Computed values

1. CaMnRuSi2 in I-4m2, (100) surface, 4.0 Å film: DFT-HSE06 work function 3.47 eV
2. BaPbAl₄S₈ in #89: AM05 formation energy -1.21 eV/atom
3. Sr2AuBi, (110) film, about 8 Å thick, with Sb for the outermost Bi: DFT-HSE06 calculated band gap 0.25 eV
4. ScPd₂Ag in #123, v_Sc⁰ center, 32-atom cell, from the pure elements: DFT-r2SCAN formation energy 2.45 eV
5. NbNiTe5 in Cmcm: r2SCAN+D3(BJ) calculated band gap 0.00 eV
6. Rh₂InSn in #139, (100) surface, 6.5 Å film: rev-vdW-DF2 calculated band gap 0.00 eV
7. TlNO₂ in #152: DFT (LDA) (remark: doubtful: it includes the strain energy of another functional's geometry) formation energy -0.63 eV/atom [observed: TlNO2 (cubic, Pm-3m): formation enthalpy -142 kJ/mol (298 K)]
8. UWB₄ in #65, v_B⁰ center (site 1 of 3), 24-atom cell: DFT-HSE06 density of states within about 0.4 eV of the Fermi level 0.281 states/eV per atom, spin polarisation near the Fermi level 1.39 %, largest spin moment on one atom 1.583 μB
9. Ba₃Cu₄Sb₄ in #2: DFT-HSE06 (remark: doubtful) density of states within about 0.4 eV of the Fermi level 0.127 states/eV per atom
10. La₂PtPd in #166: rMS-RPBEl (remark: doubtful: it includes the strain energy of another functional's geometry) formation energy -0.90 eV/atom
11. SrLu2O4 in Cmcm, neutral Kr interstitial, 28-atom cell: r2SCAN-L calculated widest gap near the Fermi level 2.411 eV, calculated gap between filled and empty levels 2.411 eV
12. LaAuGa₅ in #123, La_Ga⁰ center (12-fold site), 28-atom cell, from the pure elements: WC (remark: doubtful: it includes the strain energy of another functional's geometry) formation energy -1.53 eV